Calculations on a sheet of MoWSe3Te with DFT (PBEsol) yield a directional harmonic mean hole mass ⟨1/m$_{h}$*⟩⁻¹ of 0.575 m₀ and an E$_{mix}$ (reference: W$_{2}$Se$_{3}$Te and Mo$_{2}$Se$_{3}$Te sheets of the same type) of 0.650 meV atom⁻¹.